Calculated properties

formula  space group  system  functional  strain energy per atom [meV atom⁻¹]  average in-plane stress (σxx + σyy)/2 (tensile > 0) [GPa]
Ta4Os2NiPdSn4  I-4  (001) in-plane biaxial strain of +3%, no out-of-plane cell relaxation  PET-OMat-S+D3(BJ) (machine-learned potential)  38.59  9.681